First-principles data

compound & symmetry & case & method & remark & result & experiment \\
\hline
gaseous VOF3 & - & name: trifluorooxovanadium & ωB97M-V//ωB97X-D3(BJ) & - & energy change on structural relaxation of the cation after vertical ionization -0.92 eV; anion relaxation energy (E_relaxed − E_neutral geometry) -0.84 eV & - \\
zinc-blende Si0.5Ge0.5 & F-43m & hydrogen–phosphorus defect pair (H_i–P_Si), an ordered alloy, charge +1, spin 1/2, about C3v symmetry, nucleus: H with 1 P at 1.50 Å and 1 Ge at 1.85 Å, part of the defect, 1.85 Å from the atom with the most spin & PBEsol on HSE06 geometries & this charge is never the stable one; rough, as it's sensitive to the k-mesh & isotropic hyperfine constant a of the ¹H nucleus -6.66 MHz; ¹H dipolar hyperfine coupling T (A∥ = a_iso + 2T) 13.0 MHz & - \\
a-HfO2 on a-InGaZnO4 & - & Ga atom (bonded to 5 O at 1.83 to 2.04 Å; 2.6 Å from the defect's centre; 1.0 Å into the amorphous InGaZnO4 from the interface) at interstitial H (charge +1; 0.5 Å into the amorphous HfO2 from the interface) in a stack & r²SCAN ΔSCF on HSE06 geometries & atoms' shifts narrowly missed their lab check; one small model of the interface & Ga 2p XPS peak shift toward higher binding energy from the average position inside the amorphous InGaZnO4 before the defect is introduced 0.09 eV & - \\
CH2CH* dissociation to C2H2* + H* on the HfN(100) surface exposing both Hf and N & - & - & harmonic transition-state theory on rev-vdW-DF2 & this method missed its lab check on barriers; the program warned about an electronic state & decadic logarithm of the forward rate coefficient in s⁻¹ at 200 °C 3.4; decadic logarithm of the forward rate coefficient in s⁻¹ at 300 °C 5.1; decadic logarithm of the forward rate coefficient in s⁻¹ at 400 °C 6.2; log10 kb (s⁻¹ per site, unit coverages) at 300 °C 6.7 & - \\
clean (0001) surface of ruthenium & - & reaction Hf(NMe2)4 → C8H23HfN4* + H* (by C-H scission; Hf(NMe2)4 = tetrakis(dimethylamido)hafnium) at a full inhibitor layer of hexafluoroacetylacetone (enol) (bound by Hhfac → C5HO2F6* + ½ H2; 2.5 per nm²), 1.57 nm² periodic slab model & r²SCAN+rVV10 & not checked against measurements; the inhibitors move aside, over an unknown barrier & ETS relative to the separated reactants -0.03 eV; barrier height measured from the adsorbed state 0.84 eV; change in transition-state energy due to the inhibitor (inhibited − uninhibited, most favorable site on each) 3.54 eV & - \\
Si(100)-(2×1), with one NH2 and one H on each dimer, and every NH2 on the same side of the row & - & reaction N-H* + Si2Cl6 → N-Si(SiCl3)Cl2* + HCl (first ligand exchange; SiCl3 = trichlorosilyl), 1.18 nm² cell & transition-state theory on rev-vdW-DF2//r²SCAN+rVV10 & r2SCAN+rVV10 missed its lab check on barriers; the products lie above the transition state & log10 reaction rate (s⁻¹ per free site, from the gas, 1 Torr, 200 °C) 3.4; log10 reaction rate (s⁻¹ per free site, from the gas, 1 Torr, 300 °C) 2.5; log10 reaction rate (s⁻¹ per free site, from the gas, 1 Torr, 400 °C) 1.8; base-10 logarithm of the forward reaction rate constant (s⁻¹) from the adsorbed complex at 100 °C 11.2; base-10 logarithm of the forward reaction rate constant (s⁻¹) from the adsorbed complex at 200 °C 11.5; base-10 logarithm of the forward reaction rate constant (s⁻¹) from the adsorbed complex at 300 °C 11.7 & - \\
Ca4In2N & I4_1/amd & DFT-r2SCAN optimised crystal structure & LAK & - & areal ballistic conductance for transport normal to the (001) plane 0.0500 ×10¹⁵ S/m²; areal ballistic conductance for transport normal to the (100) plane 0.234 ×10¹⁵ S/m²; areal ballistic conductance for transport normal to the (110) plane 0.252 ×10¹⁵ S/m²; areal ballistic conductance for transport normal to the (101) plane 0.233 ×10¹⁵ S/m²; areal ballistic conductance for transport normal to the (111) plane 0.252 ×10¹⁵ S/m² & - \\
layered hexagonal (held flat) GaN with B on 8.33% of the cation sites & - & clamped to the wurtzite phase's (0001) plane at 0% biaxial strain, one quasi-random Ga44B4N48 cell & r²SCAN+rVV10 & - & ECN(Ga) 3.2; mean interatomic distance from Ga to its bonded neighbors 1.860 Å; ECN(B) 3.0; mean interatomic distance from B to its bonded neighbors 1.481 Å; ECN(N) 2.7; mean interatomic distance from N to its bonded neighbors 1.767 Å & - \\
the product complex of the gas-phase reaction Hf(CH3O)(MeCp)2(CH3) + Si(OH)(NH2)3 → Hf(OSi(NH2)3)(CH3O)(MeCp)(CH3) + MeCpH & - & singlet; second reactant: a molecular model of a silanol on nitride; surface modeled: silicon nitride; MeCpH: 1-methylcyclopentadiene & PBE0-D3(BJ)//ωB97X-D3(BJ) & not checked against measurements & relative enthalpy at 298 K (vs. separated reactants) -52.9 kJ mol⁻¹ & - \\
clean Si0.75Ge0.25(001)-2×1 & - & band of the antisymmetric Si-H stretch of SiH2 bonded to Si (one mode per cell) at the reacting site after the step Si2H6(g) → Si2H5* + H* (at the two atoms of one dimer (bare Si and bare Si)), 2.4 nm² cell & DFT (PBEsol) & not checked against measurements; the product may have lower forms & integrated IR absorption intensity per cell, polarised along the surface normal 16 km/mol & - \\
[Pb(OH)3]- in aqueous media & - & distorted trigonal pyramidal, singlet & ωB97M-V/SMD//B3LYP-D4 with no outer waters & - & Pb IAO atomic charge 1.12 e; mean IAO partial charge on the OH ligands -0.71 e; max q_IAO(H) 0.359 e & - \\
a-InGaZnO4 (low density, 5.53 g/cc) & - & Ga atom (bonded to 4 O and 1 H; to 4 O without the defect; 1.97 Å from the defect) at interstitial H (charge -1; as H on metal; nearest metals Ga at 1.7 Å, Ga at 2.0 Å, Zn at 2.9 Å, Ga at 2.9 Å and Ga at 3.4 Å) & LAK on r²SCAN geometries & such values missed their lab check; a learned potential made the glass; usually not the lowest form at this charge; includes a lasting rearrangement of the glass; the sign means little, as η is near 1 & gallium-71 quadrupolar coupling C_Q -17.2 MHz & - \\
Si substituting for Al at the 180° domain wall on (10-10) in wurtzite AlN & - & zigzag IDB*, defect charge +1 e, 1 defect/185 Å² of domain wall, wall constrained to stay flat while moving & LDA on r²SCAN+rVV10 geometries & not checked against measurements; uncorrected for its images' field, which can attract the wall & Ea for the wall step through the defect, easier direction 5.837 eV; Eb (wall step through the defect, harder direction) 5.981 eV; largest overall uphill energy for the domain wall to get past the defect, easier of the two directions 5.886 eV; overall DW propagation barrier across the defect site (harder direction) 5.981 eV & - \\
tetragonal polymorph of Hf0.5Zr0.5O2 (P42/nmc) with 12.5% of its cation sites taken by In and 12.5% by Ta & - & zero pressure, one Hf12Zr12In4Ta4O64 SQS & r²SCAN+rVV10 & this method missed its lab check; the tetragonal cell is distorted, and is tetragonal only on average; linear only in small fields & mean static relative permittivity at constant strain 59.9; smallest principal component of the clamped static dielectric tensor 18.8; median principal value of the static relative permittivity tensor, constant strain 67.0; ε_max^S (static, largest principal value) 93.9 & - \\
wurtzite AlN containing 33.3 at.% gadolinium relative to total cations & - & σ = 0, Al32Gd16N48 SQS (one configuration), homogeneous P reversal, wurtzite → h-BN-like → inverted wurtzite & DFT (PBEsol) & not checked against measurements & ferroelectric switching energy barrier 208.9 meV per formula unit; energy of the switched state referenced to the as-built state, dopants staying on the same sites 2.2 meV per formula unit & - \\
L12 Cu3Pt & - & - & RPBE + Boltzmann transport with electron-phonon scattering & the same calculation in r2SCAN missed its lab check & intrinsic (phonon-limited) resistivity ρ at 295 K 3.57 μΩ·cm; electron mean free path at 295 K, ρλ/ρph 25.7 nm & - \\
imidazole adsorbed on Mo(110), with half a layer of O in threefold hollows (2×1) & - & molecular adsorbate, areal density 0.89 nm⁻² & r²SCAN+rVV10 & at best metastable, as a reacted form is lower in r2SCAN+rVV10 & closest bonding distance of adsorbate N to surface Mo 2.30 Å; largest adsorption-induced change in C-N bond length 0.028 Å; largest change in carbon-carbon bond length on adsorption -0.010 Å & - \\
lone O2 molecule on substrate-free graphene with a C6 ring vacancy whose 6 perimeter carbon sites are occupied by oxygen & - & in its physisorption well on the way out & HSE06-D3(BJ) on r²SCAN+rVV10 geometries & - & net spin moment 2 μB & - \\
L12 Pt3Zr & - & - & DFT (PBEsol) & - & cell parameter a 3.997 Å & a = 3.99 Å \\
Al & Fm-3m & under uniaxial compression along [111], all other stress components relaxed & DFT (r2SCAN) & - & stiffness of the softest long-wavelength acoustic mode at 8% compressive strain 30.2 GPa; stiffness of the softest long-wavelength acoustic mode at 12% compressive strain 16.1 GPa & - \\
gaseous SOCl & - & name: chlorooxosulfur & r²SCAN-D4//ωB97X-D3(BJ) & not checked against measurements & vertical ionization energy 9.72 eV; adiabatic IP 9.61 eV; vertical EA 1.26 eV & - \\
gaseous Mo(NtBu)Br2 & - & name: dibromo(tert-butylimido)molybdenum & B2GP-PLYP-D3(BJ)//ωB97X-D3(BJ) & not checked against measurements; a ground state's spin is unsure & electron affinity (adiabatic) 1.49 eV & - \\
wurtzite CoO(0001) with 5.7 bridging OH per nm² (a model of cobalt's native oxide) & - & reaction O-H* + Ru(dmbd)(CO)3 → O-Ru(CO)3(dmbd·H)* (Ru(dmbd)(CO)3 = tricarbonyl(2,3-dimethylbutadiene)ruthenium), 1.40 nm² cell & HSE06-D3(BJ)//r²SCAN+rVV10 & r2SCAN+rVV10 missed its lab check on barriers; a lower path may exist & barrier height measured from the adsorbed state 1.78 eV; ETS relative to the separated reactants 1.00 eV & - \\
B2Ta3 & P4/mbm & DFT-r2SCAN optimised crystal structure & r²SCAN + Boltzmann transport with a constant mean free path & this method missed its lab check & 295 K Hall concentration (unsigned, from the mean Hall coefficient) 2.20 ×10²² cm⁻³; μH/λ at 295 K (mean free path λ in nm) 1.88 cm²/(V s) & - \\